DFT results

Formula & Space group & System & Method & Remark & Result \\
\hline
ZnO (zinc(II) oxide) & - & silver-sodium pair (Ag$_{Zn}$–Na$_{Zn}$), charge 0, spin 1, about Cs symmetry, nucleus: Zn with 4 O at 1.95 to 2.01 Å, 3.25 Å from the atom with the most spin, mean of 2 alike & r2SCAN on HSE06 geometries & - & zinc-67 nuclear quadrupole coupling constant (NQCC) 9.95 MHz; spin-up minus spin-down electron count in the atom's Voronoi cell 0.009 electrons \\
adsorbate-free W(110) & - & band of the N-H stretch of NH bonded to C and two W (one mode per cell) at the reacting site after the step aniline → NHPh* + H* (aniline dissociates at a bond to H), 1.1 nm² cell & r2SCAN+rVV10 & not checked against measurements; the product may have lower forms & I$_{IR}$ per cell (E ⊥ surface) 3.4 km/mol \\
m-zirconium dioxide & - & cobalt atom occupying a zirconium lattice site (Co$_{Zr}$), charge +1, spin 2, about C1 symmetry, nucleus: O with 1 Co at 1.94 Å and 3 Zr at 2.23 to 2.35 Å, 1.94 Å from the atom with the most spin & r2SCAN on HSE06 geometries & a lower, rearranged state exists; the ground state is unsure; in a test radical the isotropic part was over 25% off the all-electron value & ¹⁷O isotropic hyperfine coupling constant -4.74 MHz; anisotropic part b of the ¹⁷O hyperfine interaction (A∥ = a$_{iso}$ + 2b) 1.32 MHz \\
H interstitial defect near the HfO$_2$–GaN(0001) interface & - & 1.0 Å into the amorphous HfO2 from interface 1, the Ga face, (0001), of GaN against HfO2, bonded to 1 O at charge +1, bonded to 2 Hf at charge -1 & TASK & one site in one model; one charge is only metastable; the H stays a proton, with its electrons on the stack's own atoms; the same calculation in HSE06 missed its lab check & ε(+1/0) − E$_{VBM}$, GaN 3.57 eV \\
InP (indium(III) phosphide) & - & palladium atom occupying an indium lattice site (Pd$_{In}$), in its lowest form at each charge & HSE06 hybrid DFT & the spin is unsure & elastic dipole P at charge 0, with P$_{ij}$ = P δ$_{ij}$ (positive for expansion of the host) -5.2 eV \\
non-crystalline Ga-Zn oxide of metal composition Ga:Zn = 1:1 & - & Ga atom (with a share of the trapped electrons; neighbours O at 1.83, 1.91 and 1.97 Å; nearest metal Zn at 2.34 Å; 4.07 Å from the defect) at interstitial H (charge -1; as a hydroxyl; nearest metals Zn at 2.2 Å, Zn at 2.3 Å, Zn at 2.4 Å, Zn at 2.5 Å and Zn at 2.8 Å) & r2SCAN ΔSCF & not checked against measurements; a learned potential made the glass; metals trap two of the electrons; includes a lasting rearrangement of the glass; without the cell's charged background, about 0.2 eV higher per unit of positive charge & Ga 2p binding energy relative to the average for gallium in the defect-free film -0.51 eV \\
Ge DB (back bonds: 2 Ge, 1 O) + Br near the GeO$_2$/Ge(001) interface & - & 0.8 Å into the Ge from interface 1 & HISS & one site in one model; shallow levels aren't counted; a lower structure may be missing & defect charge stable across the Ge bandgap 0.00 e \\
SiHCl$_3$* → SiCl$_3$* + H* on CoSi$_2$(111), Si-terminated, 6.3 CH$_2$CHCH$_2$ nm⁻² precoverage & - & 1.12 nm² cell & optB88-vdW//rev-vdW-DF2 & the same calculation in rev-vdW-DF2 missed its lab check on clean surfaces' barriers; the surface itself rearranges; the barrier may be too high, as the path starts above the reactants' lowest state; the layer rearranges into a higher form than its reference, and a lower one may exist; the search may have missed a lower arrangement of the layer; the barrier may be too low, as DFT didn't follow the whole path & activation barrier relative to the adsorbed reactant 2.06 eV \\
adsorbate-free Ta(110) & - & surface Ta atom (bonded to 10 Ta, and to N of the adsorbate; 0.3 Å above the adsorbate-free surface's top heavy atom) beside intact adsorbed SiMe3(NMe2), coverage 0.81 per nm² & r2SCAN ΔSCF on r2SCAN+rVV10 geometries & its lab check passed, but had no case like this & Ta 4f7/2 BE (vs. E$_F$, one-point calibration to experiment) 22.30 eV; ΔE$_B$(Ta 4f7/2) relative to the substrate line 0.74 eV; initial-state component of the Ta 4f7/2 binding energy shift with respect to the substrate line 0.86 eV; core-hole screening contribution to the Ta 4f7/2 BE shift relative to the substrate signal -0.12 eV \\
Mn substituting for Sc at the coincidence interface of Al3Sc(111) with N-terminated TiN(111) & - & one solute atom per 0.87 nm², matched at 1:4 surface cells, rotated by 0°, TiN strained by -3.4% and -3.4% & RPBE & the same calculation in r2SCAN missed its lab check; an idealized interface, with no sites tried inside the TiN; the conductor would break within itself first & Rice-Wang change in work of separation per solute atom, solute on the Al$_3$Sc fracture surface (negative if embrittling) -0.22 eV \\
3C-silicon carbide & - & vanadium atom occupying a silicon lattice site, 3C polytype, charge 0, spin 1/2, about D2d symmetry, nucleus: Si with 4 C at 1.87 to 1.89 Å, 3.1 Å from the atom with the most spin, mean of 8 alike & r2SCAN on HSE06 geometries & the isotropic part lacks core polarization & ²⁹Si Fermi contact term -29.5 MHz; ²⁹Si anisotropic hyperfine parameter b (with A∥ = a + 2b) -1.59 MHz \\
Mo(CH$_2$CHCHCH$_2$)$_3$ adsorbed on the Mo(110) surface precovered with 9.1 × 10^14 O atoms/cm² & - & 1.75 nm² cell & RPBE//rev-vdW-DF2 & the same calculation in rev-vdW-DF2 missed its lab check on clean surfaces & adsorption energy E$_{ads}$ (negative = bound) 1.04 eV \\
α-cristobalite SiO2(101) with 4.9 single silanols per nm² & - & C atom (in C5H14OSbSeSi; bonded to 3 H and C) of the adsorbed product of the step O-Sb(OEt)2* + Se(SiMe3)2 → O-Sb(OEt)(Se(SiMe3))* + SiMe3(OEt) (earlier: Sb(OEt)3 binds at O-H and loses OEt as EtOH), coverage 0.61 per nm² & PBEsol ΔSCF on r2SCAN+rVV10 geometries & not checked against measurements; the product may have lower forms; less sure, as electrons probably drifted into a level that the hole pulls down & core-level C 1s binding-energy shift (relative to C bonded to 3 H and C in gaseous Sb(OEt)3) -0.20 eV \\
ZrC & Fm-3m & Fe on C's site, rich limits set by the pure elements or spontaneous vacancies, ignoring other compounds & r2SCAN meta-GGA & not checked against measurements & defect formation energy of dissolved Fe, Zr-rich chemical potentials, bulk Fe reference 4.21 eV; defect formation energy of dissolved Fe, C-rich chemical potentials, bulk Fe reference 5.35 eV \\
hexagonal Ta$_2$AlC & No. 194 & Mn$_{i}$ migration & PBEsol on r2SCAN geometries & - & local magnetic moment on Mn in the most stable configuration 1.47 μ_B \\
Hf atom occupying an Ir site in amorphous Ir$_{45}$Ta$_{55}$ & - & mean over sites & r2SCAN meta-GGA & not checked against measurements; a learned potential made the glass; only 1 site gave a value; sites were chosen for an easy hop of the host's atom & attractive interaction energy with a neighbouring Ir vacancy (negative if repulsive) -0.03 eV \\